DFT results

Formula  Space group  Case  Theory  Remark  Result
wurtzite GaN  P63mc  Fe on Ga's site next to a vacancy of N, charge +3, spin 5/2, about C3v symmetry, nucleus: Ga with 4 N at 1.93 to 2.08 Å, 4.41 Å from the atom with the most spin  r2SCAN on HSE06 geometries  -  ⁶⁹Ga quadrupolar coupling constant CQ 30.1 MHz; net spin within the atom's Voronoi cell 0.021 electrons
an O vacancy near the interface of amorphous HfO2 on amorphous InGaZn4O7  -  6.6 Å into the amorphous InGaZn4O7 from interface 2, total charge +2, reaction: H in the O vacancy + H on a nearby anion → the vacancy + H2  r2SCAN  one path at one site in one model; only H's modes are counted; not checked against measurements  forward-barrier shift from zero-point motion with hydrogen -0.104 eV; ZPE correction to Ea,fwd with D in place of H -0.073 eV; ZPE(transition state) − ZPE(final state) for hydrogen 0.027 eV; ΔZPE of the reverse barrier with deuterium 0.019 eV; zero-point energy correction to the reaction energy, with hydrogen -0.131 eV; change in reaction energy due to zero-point energy, deuterated -0.093 eV
NH₂/H-terminated Si(100)-(2×1) (one of each per dimer, all NH₂ on the same side of the dimer row)  -  band of the antisymmetric Si-N stretch of NH bonded to two Si (one mode per cell) at the reacting site after the step N-H* + SiMe3(NMe2) → N-SiMe3* + HNMe2, 1.2 nm² cell  rev-vdW-DF2  not checked against measurements; the product may have lower forms  out-of-plane IR intensity per cell 110 km/mol
an isolated pair of neutral Al and P atoms  -  lowest electronic state found, the interaction energy over the bare nuclei's repulsion  scalar-relativistic r2SCAN  not checked against measurements  screening function at r = 0.4 Å 0.136; screening function at r = 0.45 Å 0.118; screening function at r = 0.5 Å 0.0978; screening function at r = 0.6 Å 0.0660; screening function at r = 0.7 Å 0.0457; screening function at r = 0.8 Å 0.0328
amorphous In-Ga-Zn oxide (In:Ga:Zn = 2:2:1)  -  hydroxyl's O at interstitial H (charge +1)  LAK with a full core hole on r2SCAN geometries  such values missed their lab check; a learned potential made the glass; some sites include a lasting rearrangement of the glass  first-moment (centroid) shift ΔE of the O K-edge absorption versus the same atom in the defect-free host, mean for 16 sites 0.92 eV; shift in the centre of gravity of the O K-edge absorption with respect to the same atom in the absence of the defect, minimum across 16 sites 0.65 eV; ΔE_centroid (O K-edge XAS, same atom with defect minus without, max over 16 sites) 1.37 eV; 1σ width of the distribution of O K-edge absorption centroid shifts over 16 sites 0.21 eV; O K-edge XAS center-of-mass shift vs. the same atom with no defect (avg. of the 3 sites with 1 O–Ga and 1 O–Zn bonds) 0.77 eV; O K-edge XAS center-of-mass shift vs. the same atom with no defect (avg. of the 3 sites with 1 O–In and 1 O–Ga bonds) 1.16 eV
fcc Cu(111) – a-Ta₂ON – fcc Cu(111) junction, a-Ta₂ON melt-quenched and about 10 Å thick  -  the lowest in energy of 3 small samples, listed from the bottom up, close-packed rows parallel, the two leads twinned  r2SCAN  a learned potential made the glass  net charge per unit area of the bottom Cu from Bader analysis -2.8 e/nm²; net charge per unit area of the Ta₂ON from Bader analysis 7.1 e/nm²; net sheet charge density of the upper Cu (Bader partitioning) -4.2 e/nm²
electron-induced dipolar dissociation of gaseous C₂H₃F into F⁻ and C₂H₃⁺  -  parent molecule: fluoroethylene  PBE0-D3(BJ)//ωB97X-D3(BJ)  not checked against measurements  thermodynamic threshold (T = 0 K) 10.72 eV
a single Ir adatom at a close-packed step of Ir(100)  -  -  transition-state theory on RPBE with r2SCAN+rVV10's prefactor  the same calculation in r2SCAN+rVV10 missed its lab check on barriers  hopping rate per path along the step edge, at its foot, at 25 °C 7.4e-05 s⁻¹; hopping rate per path along the step edge, at its foot, at 100 °C 0.17 s⁻¹; hopping rate per path along the step edge, at its foot, at 250 °C 1100 s⁻¹; hopping rate per path along the step edge, at its foot, at 400 °C 150000 s⁻¹
the gas-phase dissociation PHF2⁻ → PHF⁻ + F  -  -  ωB97M-V//ωB97X-D3(BJ)  not checked against measurements; the ion is at best metastable  energy change on dissociation at 0 K 4.19 eV
atomic Ru adsorbed on Ru(0001)  -  -  rev-vdW-DF2  this method missed its lab check  formation energy referenced to solid Ru 1.34 eV
amorphous TiO₂ surface bearing 4.1 OH groups per nm²  -  reaction O-H* + Mo(NtBu)2(NMe2)2 → O-Mo(NtBu)2(NMe2)* + HNMe2 (Mo(NtBu)2(NMe2)2 = bis(tert-butylimido)bis(dimethylamido)molybdenum), 1.46 nm² cell, gas at 10 Pa  transition-state theory on r2SCAN+rVV10  this method missed its lab check on sticking probabilities; a lower path may exist; one patch of a glass that a learned potential made; with estimated vibrations  log10(net TOF / s⁻¹) at 150 °C, without competing reactions 4.2; log10(net TOF / s⁻¹) at 250 °C, without competing reactions 4.1; log10(net TOF / s⁻¹) at 350 °C, without competing reactions 4.0; log10(net TOF / s⁻¹) at 450 °C, without competing reactions 3.3
cubic Dy₂O₃  -  Alᵢ defect  HSE06  a lower state may be missing; this method missed its lab check on levels  emission bandwidth at room temperature for hole capture by a center of charge +2 0.62 eV